Calculated properties

| Compound | Case | Functional | Remark | ⁶⁷Zn quadrupolar coupling constant C_Q [MHz] |
|---|---|---|---|---|
| low-density amorphous InGaZnO4 (4.75 g/cm³) | Zn atom (bonded to 4 O at 1.94 to 2.04 Å), defect-free quenched configuration #3 | LAK on r2SCAN geometries | such values missed their lab check; a learned potential made the glass; the sign means little, as η is near 1 | 20.3 |